{"compound": "AlGeS2", "space_group": "R-3m", "method": "optB88-vdW", "density of states N(E) averaged over approximately EF ± 0.2 eV [states/eV per atom]": 0.217, "⟨vF⟩ [10⁵ m/s]": 6.736}
{"compound": "AlB2-type ZrB2", "space_group": "P6/mmm", "method": "DFT-LDA", "density of states N(E) averaged over approximately EF ± 0.2 eV [states/eV per atom]": 0.100}
{"compound": "TiMo2CN2", "space_group": "P3m1", "method": "HSE06 hybrid DFT", "remark": "doubtful: the cells may be in different spin or electronic states, so their differences needn't come from the stated change", "density of states N(E) averaged over approximately EF ± 0.2 eV [states/eV per atom]": 0.169}
{"compound": "LaIr2SiAs", "space_group": "I4mm", "method": "r2SCAN+SOC", "density of states N(E) averaged over approximately EF ± 0.2 eV [states/eV per atom]": 0.361}
{"compound": "AlBAsSb", "space_group": "Pmm2", "system": "+4.5% uniaxial deformation along [001], cell otherwise fixed", "method": "BEEF-vdW", "density of states N(E) averaged over approximately EF ± 0.2 eV [states/eV per atom]": 0.090, "E_strain [meV atom⁻¹]": 18.40, "uniaxial tensile stress (negative in compression) [GPa]": 5.947}
{"compound": "BaSn2Ge2", "space_group": "I4/mmm", "method": "DFT-LDA", "density of states N(E) averaged over approximately EF ± 0.2 eV [states/eV per atom]": 0.363}
{"compound": "BaMgSi3", "space_group": "I-4m2", "method": "WC", "density of states N(E) averaged over approximately EF ± 0.2 eV [states/eV per atom]": 0.323}
{"compound": "YNi2Si2", "space_group": "I4/mmm", "system": "under biaxial strain of -1% in the (110) plane", "method": "r2SCAN meta-GGA", "density of states N(E) averaged over approximately EF ± 0.2 eV [states/eV per atom]": 0.567, "E_strain [meV atom⁻¹]": 2.347, "average in-plane stress (tensile positive) [GPa]": -2.494}
{"compound": "WOBr3", "space_group": "C2/m", "method": "HSE06 hybrid DFT", "density of states N(E) averaged over approximately EF ± 0.2 eV [states/eV per atom]": 0.453}
{"compound": "V2CN", "space_group": "P-6m2", "method": "TPSS", "density of states N(E) averaged over approximately EF ± 0.2 eV [states/eV per atom]": 0.564, "⟨vF⟩ [10⁵ m/s]": 4.077}
{"compound": "Hf2Te", "space_group": "I4/mmm", "method": "HSE06 hybrid DFT", "density of states N(E) averaged over approximately EF ± 0.2 eV [states/eV per atom]": 0.545, "⟨vF⟩ [10⁵ m/s]": 6.109}
{"compound": "CdY2Ag", "space_group": "P4/mmm", "method": "WC", "density of states N(E) averaged over approximately EF ± 0.2 eV [states/eV per atom]": 1.008, "⟨vF⟩ [10⁵ m/s]": 2.751}
{"compound": "PtPdGeSi", "space_group": "Pmn21", "system": "same cell size and shape as PtNiGeSi", "method": "vdW-DF-C09", "density of states N(E) averaged over approximately EF ± 0.2 eV [states/eV per atom]": 0.228}
{"compound": "YZrN2", "space_group": "P4/mmm", "method": "r2SCAN+D3(BJ)", "density of states N(E) averaged over approximately EF ± 0.2 eV [states/eV per atom]": 0.213, "⟨vF⟩ [10⁵ m/s]": 9.055, "polarization-averaged intraband plasma energy [eV]": 6.266, "bare in-plane plasma frequency ωp,ab [eV]": 6.290, "free-carrier plasma energy in the c direction [eV]": 6.216, "⟨ρλ⟩ (orientational average) [10⁻¹⁶ Ω m²]": 12.22}
{"compound": "VNb", "space_group": "Fd-3m", "method": "HSE06 hybrid DFT", "remark": "doubtful: a missing or small moment may come from starting with too little spin, or none", "density of states N(E) averaged over approximately EF ± 0.2 eV [states/eV per atom]": 1.206, "⟨vF⟩ [10⁵ m/s]": 5.003}
{"compound": "TiAgAl6", "space_group": "P4/mmm", "method": "DFT (PBEsol)", "density of states N(E) averaged over approximately EF ± 0.2 eV [states/eV per atom]": 0.598}
{"compound": "As5P3", "space_group": "P3m1", "system": "+1% uniaxial strain along [11-20]", "method": "r2SCAN+rVV10", "density of states N(E) averaged over approximately EF ± 0.2 eV [states/eV per atom]": 0.126}
{"compound": "LaZnAl", "space_group": "Imm2", "system": "under biaxial strain of -2% in the (001) plane", "method": "r2SCAN meta-GGA", "density of states N(E) averaged over approximately EF ± 0.2 eV [states/eV per atom]": 0.503, "E_strain [meV atom⁻¹]": 7.240, "average in-plane stress (tensile positive) [GPa]": -2.466}
{"compound": "A15 Nb3Ir", "method": "DFT-LDA", "density of states N(E) averaged over approximately EF ± 0.2 eV [states/eV per atom]": 0.707}
{"compound": "TaRuNiCu", "space_group": "Pmmm", "method": "r2SCAN meta-GGA", "density of states N(E) averaged over approximately EF ± 0.2 eV [states/eV per atom]": 0.223, "⟨vF⟩ [10⁵ m/s]": 3.815}
{"compound": "Hf2Ga", "space_group": "I4/mmm", "system": "same cell size and shape as Ti2Ga", "method": "BLYP", "density of states N(E) averaged over approximately EF ± 0.2 eV [states/eV per atom]": 0.712, "⟨vF⟩ [10⁵ m/s]": 4.268}
{"compound": "W2O2IBr3", "space_group": "P1", "method": "rVV10", "remark": "doubtful: it relaxed to a cell whose proportions differ from the given one's by over 8%", "density of states N(E) averaged over approximately EF ± 0.2 eV [states/eV per atom]": 0.302}
{"compound": "InGeTe2", "space_group": "R-3m", "system": "+1% uniaxial deformation along [1-100], cell otherwise fixed", "method": "r2SCAN+SOC", "density of states N(E) averaged over approximately EF ± 0.2 eV [states/eV per atom]": 0.394, "⟨vF⟩ [10⁵ m/s]": 7.539, "E_strain [meV atom⁻¹]": 0.680, "uniaxial tensile stress (negative in compression) [GPa]": 0.743}
{"compound": "Ta2Nb2CN", "space_group": "P3m1", "system": "under biaxial strain of +2% in the (11-20) plane", "method": "vdW-DF3-opt1", "density of states N(E) averaged over approximately EF ± 0.2 eV [states/eV per atom]": 0.396, "E_strain [meV atom⁻¹]": 15.81, "average in-plane stress (tensile positive) [GPa]": 9.432}